{"compound": "HfTiN2", "space_group": "P-6m2", "system": "+2% uniaxial strain along [1-100], other dimensions held", "method": "PBEsol", "density of states within about 0.2 eV of the Fermi level [states/eV per atom]": 0.264, "energy relative to the unstrained cell [meV/atom]": 6.441, "uniaxial stress, positive in tension [GPa]": 10.28}
{"compound": "tetragonal ordered Hf₀.₇₅Zr₀.₂₅S₂", "space_group": "No. 111", "method": "PBEsol", "volume [Å³ per atom]": 20}
{"compound": "rhombohedral Zn₃BeS₄", "space_group": "No. 160", "method": "PBEsol", "calculated smallest direct gap [eV]": 2.543}
{"compound": "rock-salt hafnium monoboride", "method": "r2SCAN", "remark": "without LO-TO splitting", "highest zone-center phonon [cm⁻¹]": 455}
{"compound": "trigonal ordered Mg₀.₅Zn₀.₅O", "space_group": "No. 156", "system": "under biaxial strain of +1% in the (0001) plane", "method": "optB88-vdW", "lowest optical phonon at the zone centre (negative if imaginary) [cm⁻¹]": 148.3}
{"compound": "trigonal TaSiC₂", "space_group": "No. 156", "method": "MACE-MPA-0 (machine-learned potential)", "formation energy [eV per atom]": -0.1}
{"compound": "monoclinic ordered Zr₀.₅Ti₀.₅H", "space_group": "No. 6", "system": "under biaxial strain of +0.75% in the (001) plane", "method": "PBEsol", "density of states within about 0.4 eV of the Fermi level [states/eV per atom]": 0.646}
{"compound": "monoclinic InAlAsBi", "space_group": "No. 6", "system": "at the lattice parameters of InAlAsSb", "method": "PBE", "mean distance to the nearest neighbour [Å]": 2.592, "mean distance from the Bi site to its 4 nearest neighbours [Å]": 2.776}